First-principles data

Crystal, Symmetry, System, Theory, Surface energy σ [J/m2]
monoclinic Mg2Sr3Zn7(100) surface, C2/m, 9.3 Å slab, PET-OMAD-S (machine-learned potential), 0.63